crystal  case  functional  remark  d(Mo–C) at the transition state for the bond being cleaved [Å]  TS C···H distance (bond formation) [Å]  modulus of the imaginary harmonic frequency of the transition structure on a rigid slab [cm⁻¹]  Bader charge on the adsorbate in the transition state (net) [e]  zero-point energy correction to the forward activation energy [eV]
reaction MoH2Cp2* + H* → MoH2(Cp)* + CpH* on Mo(110) precovered with 11.4 H per nm²  surface cell area 1.75 nm²  rev-vdW-DF2  the barrier may be far too high, as the path may not begin at the reactant's lowest pose; the barrier may be too low, as DFT didn't follow the whole path; DFT didn't follow the whole path  2.49  1.55  597  -1.32  -0.03